AsB (space group No. 216), anti-phase boundary on the (112) plane, cell with two inequivalent boundaries, repeated every 30 Å by HSE06 on r2SCAN geometries (remark: not checked against measurements) -> computed narrowing of the energy gap E$_{g}$ 0.598 eV, valence band maximum relative to that of the perfect crystal 0.152 eV, CBM shift relative to the perfect crystal -0.446 eV, computed band gap of the unfaulted crystal 1.827 eV